DFT results

At the r²SCAN+rVV10 level, WO$_{2}$F$_{2}$ (tungsten dioxydifluoride) (#63) (calculated at 600 K) shows a phonon frequency at 50% of cumulative κ$_{lat}$ (grain size 100 nm) of 119 1/cm and a phonon frequency at 90% of cumulative κ$_{lat}$ (grain size 100 nm) of 826 1/cm.
According to r²SCAN+U and HSE06, MoSnF$_{6}$ (#12) (remark: has imaginary modes) has a low-frequency dielectric constant of 17.2.